{"formula": "IrTiO4", "sg": "Cmmm", "xc": "PBE", "bulk modulus [GPa]": 247}
{"formula": "Ga3InCu4O8", "sg": "P-3m1", "xc": "SevenNet-0+D3(BJ) (machine-learned potential)", "bulk modulus [GPa]": 142}
{"formula": "CaCl2", "sg": "P-3m1", "xc": "PET-MAD-S 1.6+D3(BJ) (machine-learned potential)", "bulk modulus [GPa]": 18}
{"formula": "YSc2AlN4", "sg": "Cm", "xc": "PET-OMAD-S (machine-learned potential)", "bulk modulus [GPa]": 177}
{"formula": "AlGaSb2", "sg": "Pmc2_1", "xc": "PBEsol", "bulk modulus [GPa]": 53}
{"formula": "Pb4Te3Se", "sg": "Pm-3m", "xc": "rev-vdW-DF2", "bulk modulus [GPa]": 43}
{"formula": "Sn2GeSeTe2", "sg": "P3m1", "xc": "PBEsol", "bulk modulus [GPa]": 44}
{"formula": "Al3GaSb3Bi", "sg": "Pmm2", "xc": "PET-MAD-S 1.6 (machine-learned potential)", "bulk modulus [GPa]": 49}